Simulation summary

According to LDA, C4Ge3PbSi6 (R3m, rhombohedral) has a volume of 14.6 Å³ per atom.
At the HSE06@PBE level, Ag2BaS2 (P-3m1, trigonal) shows a calculated smallest direct gap of 2.013 eV.
According to PBE, Cu2Na (P6/mmm, hexagonal) has a volume of 15.5 Å³ per atom.
At the PBEsol level, Fe2Y (P63/mmc, hexagonal) shows a calculated band gap of 0.00 eV.